An O atom (bonded to 1 In and 3 Zn; 3.63 Å from the defect) at interstitial H (charge -1; as a hydroxyl; nearest metals Zn at 2.5 Å, Zn at 2.6 Å, Ga at 2.7 Å, In at 2.7 Å and In at 2.8 Å) in amorphous phase of In-Ga-Zn-O with 5:1:6 cation stoichiometry was studied in DFT-r2SCAN (remark: such values missed their lab check; a learned potential made the glass; it may ionize in a larger cell; metals trap two of the electrons, and in HSE06 such forms are almost never as stable as charge +1; includes a lasting rearrangement of the glass), where its C_Q (e²qQ/h) of ¹⁷O equals 3.04 MHz and its asymmetry parameter η of the electric field gradient tensor equals 0.55.
Within DFT-r2SCAN, an O atom (bonded to 2 Ga and 1 Zn; 2.80 Å from the defect) at an O vacancy holding one H (charge -1; as H on metal; the missing O was bonded to 2 In, 1 Ga and 1 Zn; nearest metals Zn at 1.9 Å, In at 2.3 Å, In at 2.3 Å, Ga at 2.5 Å and In at 3.4 Å) in amorphous phase of In-Ga-Zn-O with 1:2:1 cation stoichiometry (remark: such values missed their lab check; a learned potential made the glass; it may ionize in a larger cell; metals trap two of the electrons, and in HSE06 such forms are almost never as stable as charge +1) is found to have a C_Q (e²qQ/h) of ¹⁷O of 6.04 MHz and an asymmetry parameter η of the electric field gradient tensor of 0.45.
Within r2SCAN with semicore states, an O atom (bonded to 2 Ga and 1 Zn at 1.82 to 2.06 Å) in Ga-Zn-O in the amorphous phase (Ga:Zn at. ratio 2:1) (defect-free, quenched sample 8) (remark: such values missed their lab check; a learned potential made the glass; the sign means little, as η is near 1) is found to have a C_Q (e²qQ/h) of ¹⁷O of -5.34 MHz.
An O atom (bonded to 1 Ga and 3 Zn; to 1 Ga and 2 Zn without the defect; 3.88 Å from the defect) at an O vacancy holding one H (charge -1; as H on metal; the missing O was bonded to 2 Ga and 1 Zn; nearest metals Ga at 1.7 Å, Ga at 2.0 Å, Zn at 2.2 Å, Ga at 3.6 Å and Ga at 3.6 Å) in Ga-Zn-O in the amorphous phase (Ga:Zn at. ratio 1:1) was studied in DFT-r2SCAN (remark: such values missed their lab check; a learned potential made the glass; metals trap two of the electrons), where its C_Q (e²qQ/h) of ¹⁷O equals 2.67 MHz and its asymmetry parameter η of the electric field gradient tensor equals 0.22.
An O atom (bonded to 3 In; 3.15 Å from the defect) at interstitial H (charge -1; as a hydroxyl; nearest metals In at 2.6 Å, In at 2.7 Å, In at 2.8 Å, In at 2.8 Å and In at 2.9 Å) in amorphous In2O3 was studied in LAK on r2SCAN geometries (remark: such values missed their lab check; a learned potential made the glass; metals trap two of the electrons, and in HSE06 such forms are almost never as stable as charge +1; includes a lasting rearrangement of the glass; the sign means little, as η is near 1), where its C_Q (e²qQ/h) of ¹⁷O equals -3.56 MHz.
An O atom (bonded to 2 In and 1 Ga; 2.86 Å from the defect) at interstitial H (charge +1; as a hydroxyl; nearest metals Ga at 2.4 Å, In at 2.6 Å, Ga at 2.8 Å, Ga at 2.9 Å and In at 3.0 Å) in In-Ga-O in the amorphous phase (In:Ga at. ratio 2:1) was studied in DFT-r2SCAN (remark: such values missed their lab check; a learned potential made the glass), where its C_Q (e²qQ/h) of ¹⁷O equals 4.92 MHz and its asymmetry parameter η of the electric field gradient tensor equals 0.56.
Within r2SCAN with semicore states, an O atom (bonded to 2 Ga and 1 Zn at 1.81 to 1.99 Å) in amorphous phase of In-Ga-Zn-O with 2:1:3 cation stoichiometry (defect-free, quenched sample 3) (remark: such values missed their lab check; a learned potential made the glass) is found to have a C_Q (e²qQ/h) of ¹⁷O of 4.96 MHz.
Within LAK on r2SCAN geometries, an O atom (bonded to 1 In and 3 Zn; 3.69 Å from the defect) at interstitial H (charge -1; as a hydroxyl; nearest metals Zn at 2.7 Å, In at 2.7 Å, Zn at 2.8 Å, Zn at 3.1 Å and Zn at 3.1 Å) in In-Zn-O in the amorphous phase (In:Zn at. ratio 1:2) (remark: such values missed their lab check; a learned potential made the glass; it may ionize in a larger cell; metals trap two of the electrons, and in HSE06 such forms are almost never as stable as charge +1; includes a lasting rearrangement of the glass) is found to have a C_Q (e²qQ/h) of ¹⁷O of 2.60 MHz.